First-principles data

* wurtzite GaN, calcium incorporated on the gallium sublattice complexed with cadmium incorporated on the gallium sublattice, charge state +1, total spin 3/2, approximate point group C1: r2SCAN on HSE06 geometries (remark: a state with opposed spins is lower; the ground state is unsure) spin population summed over all Ca atoms 0.06 electrons, spin population summed over all Cd atoms 0.06 electrons, spin population summed over all Ga atoms -0.08 electrons, spin population summed over all N atoms 2.96 electrons
* β-Ga2O3 in C2/m, Ca on Ga's site, charge 0, spin 1/2, on the Ga site with 6 O at a mean 2.00 Å, about C1 symmetry: PBEsol on HSE06 geometries spin population summed over all Ca atoms 0.00 electrons, spin population summed over all Ga atoms -0.01 electrons, spin population summed over all O atoms 1.02 electrons